GaN, vacancy–Ge defect pair (VGa–GeGa), charge -1, spin 1/2, about Cs symmetry, nucleus: Ga with 4 N at 1.92 to 1.98 Å, 1.92 Å from the atom with the most spin, mean of 2 alike
functional: DD-PBE0 on HSE06 geometries
⁶⁹Ga quadrupole coupling constant: 16.5 MHz
Voronoi atomic spin population ρ: -0.005 electrons

monoclinic Ga2O3, C incorporated on the O sublattice (CO), charge +3, spin 1/2, on the O site with 3 Ga at a mean 1.91 Å, about C1 symmetry, nucleus: Ga with 4 O at 1.79 to 1.95 Å, 2.59 Å from the atom with the most spin
functional: PBEsol on HSE06 geometries
remark: this charge is never the stable one
⁶⁹Ga quadrupole coupling constant: 38.6 MHz
Voronoi atomic spin population ρ: 0.022 electrons

InGaZnO4 in P2/m, monoclinic, missing Ga atom (VGa), Ga and Zn ordered in rows, charge -2, spin 1/2, about Cs symmetry, nucleus: Ga with 5 O at 1.81 to 2.15 Å, 2.15 Å from the atom with the most spin
functional: r2SCAN on HSE06 geometries
remark: this charge is never the stable one; a lower, rearranged state exists; the state is in doubt
⁶⁹Ga quadrupole coupling constant: -18.7 MHz
Voronoi atomic spin population ρ: -0.007 electrons